Formula  Symmetry  Functional  Heat of formation [eV per atom]
Cs2VOF5  I4mm  DFT-PBEsol  -2.88